formula; symmetry; theory; result
KLi₂CeI₆; R3; r2SCAN+U; volume magnetization μ0M 0.030 T
La₅Ru₂Au₂; Cmce; r2SCAN; "number of electrons in occupied 5d states per La atom 2.1; occupied La 5d band center relative to the Fermi level -2.05 eV; number of electrons in occupied 4f states per La atom 0.2; occupied La 4f band center relative to the Fermi level -1.64 eV; number of electrons in occupied 4d states per Ru atom 7.4; occupied Ru 4d band center relative to the Fermi level -1.87 eV"